r²SCAN+rVV10 gives a vacant O site near the amorphous HfO2/monolayer MoS2 interface (4.2 Å into the amorphous HfO2 from interface 1, at a site bonded to 3 Hf) (remark: one site in one model; one charge is only metastable; a lower structure may be missing; the same calculation in HSE06 missed its lab check) a transition level above valence band of monolayer MoS2 (+2/+1) of 2.32 eV and a transition level above valence band of monolayer MoS2 (+2/0) of 2.33 eV.
r²SCAN+rVV10 gives interstitial H near the interface of h-BN on monolayer MoS2 (0.5 Å into the h-BN from interface 1, bonded to 1 N at charge +1, bonded to 1 S at charge -1) (remark: one site in one model; one charge is only metastable; includes a wider rearrangement of the stack; not converged with the cell's size; the same calculation in HSE06 missed its lab check) a transition level above valence band of monolayer MoS2 (+1/-1) of 1.78 eV.